Computed values

MACE-MPA-0 (machine-learned potential) run on Pd2Ni5 (Immm) finished: lowest zone-center optical phonon frequency (negative if imaginary) = 78.21 1/cm